DFT results

Calculations on BaCaAg2As2 in P-3m1 (+1.5% [11-20] uniaxial strain) with DFT (r2SCAN) yield a computed minimum direct band gap of 0.180 eV.
Calculations on Mg2Y3 in P4/mmm with DFT (r2SCAN) yield a R(589 nm) of 54.37 %, an index of refraction n for 589 nm light of 2.696, a 589 nm extinction coefficient of 3.158 and a 193 nm extinction coefficient of 2.053.
Calculations on CaGeCl4 in C2/m (on the lattice of CaSnCl4) with r2SCAN+rVV10 yield a direction-averaged hole mass mh (harmonic mean) of 1.318 m₀.
With DFT (r2SCAN), we obtain for Hf6IrGa2 in P-62m (P = 8 GPa) a volume of 18.6 Å³/atom.